Crystal, Case, Method, Remark, Vertical charge transition level above the Si0.25Ge0.75 VBM (charge 0 → -1) [eV], Franck-Condon shift in the final state of the 0 → -1 charge transition [eV], ΔQ = (Σ mi ΔR_i²)^½ between charge states 0 and -1 [amu^½ Å]
interstitial H near the interface of SiO2 on relaxed Si0.25Ge0.75(001), "1.8 Å into the Si0.25Ge0.75 from interface 2, bonded to 1 Ge + 1 Si at charge +1, bonded to 1 Si at charge -1", hybrid DFT (HSE06), one site in one model; a metastable level; this method missed its lab check; includes rebonding, 0.64, 0.55, 4.2